Simulation summary

| formula | space group | functional | mean atomic volume [A^3/atom] |
|---|---|---|---|
| TbZn<sub>3</sub> | #62 | DFT-PBEsol | 18 |